First-principles data

1. Cs2NaNbSe4 (I-42m): HISS V/N 36 Å³/atom